Calculated properties

crystal; symmetry; system; theory; remark; result
PbSi3Ge4; P-4m2; neutral Ge vacancy (next to 4 Si), 32-atom cell; revPBE; -; average DOS within approximately ±0.4 eV of the Fermi level 0.207 states/eV per atom
In2TeSe; R3m; -; HSE06@PBE; -; computed smallest direct gap 0.570 eV
SnGe7Si2; Cm; neutral Ge-on-Si antisite (next to 3 Ge and 1 Sn), 40-atom cell, from the pure elements; DFT (PBEsol); -; formation energy E_f -0.13 eV
Ge3Si; #44; (010) surface plane, slab thickness 13.1 Å, H-passivated; DFT (PBE); -; VBM depth below vacuum 4.24 eV
manganese pyrovanadate (Mn2V2O7); #12; -; DFT (r2SCAN); -; bulk modulus B 111 GPa
Bi4Sb2Te9; #12; two-dimensional structure, 1L; DFT-LDA; doubtful: it includes the strain energy of another functional's geometry; formation energy from the elements -0.11 eV/atom
CoAl6; I4/mmm; (100) surface, 4.2 Å film; optB88-vdW; -; average DOS within approximately ±0.2 eV of the Fermi level 0.681 states/eV per atom
anti-ThCr2Si2-type BiLa2O2; -; (101) surface plane, film thickness 3.9 Å; DFT (r2SCAN); -; work function φ 3.13 eV